PtPd2Ag6(100) surface (No. 12) (4.2 Å film) was studied in GGA-PBEsol, where its electron work function equals 4.5 eV. The (100) surface of YNiGe3 (Cmmm) (4.0 Å film) was studied in HISS, where its electron work function equals 4.6 eV. Within GGA-PBEsol, Co2Pt3Ni(0001) surface (No. 164) (6.4 Å film) is found to have an electron work function of 5.2 eV. The (100) surface of Ti2TaNbN4 (I4/mmm) (8.6 Å film) was studied in r2SCAN meta-GGA, where its electron work function equals 2.8 eV. RuAl8(001) surface (No. 139) (7.8 Å film) was studied in GGA-PBEsol, where its electron work function equals 4.4 eV. Within HSE06 hybrid DFT, TaRh4Al5(110) surface (No. 123) (4.2 Å film) (remark: doubtful) is found to have an electron work function of 4.5 eV. Within HSE06 hybrid DFT, the (100) surface of La6CN2 (P-1) (10.7 Å film) is found to have an electron work function of 2.4 eV. Within AM05, the (100) surface of TiNi3 (I4/mmm) (3.5 Å film) is found to have an electron work function of 3.8 eV. Within GGA-PBEsol, LaNiGa(11-20) surface (No. 194) (6.4 Å film) is found to have an electron work function of 3.5 eV. hexagonal ZrO(10-10) surface (12.1 Å film) was studied in v2-sregTM, where its electron work function equals 3.7 eV. Within r2SCAN meta-GGA, the (110) surface of Y5RhPd4 (P4/mmm) (7.3 Å film) is found to have an electron work function of 3.4 eV. Within r2SCAN+D3(BJ)+SOC, CaPtP(11-20) surface (No. 187) (4.0 Å film) is found to have an electron work function of 4.0 eV.